At the r2SCAN and HSE06 level, GdRuO4 (No. 2) shows an ωLO,max of 777 cm-1.

According to r2SCAN and r2SCAN+rVV10, Cs2MoO2S2 (No. 14) has an ωLO,max of 909 cm-1.

At the r2SCAN and r2SCAN+rVV10 level, ZnGa2TeSe3 (No. 1) shows an ωLO,max of 268 cm-1.

At the r2SCAN meta-GGA level, Ca2Pd3O8 (No. 166) shows an ωLO,max of 665 cm-1.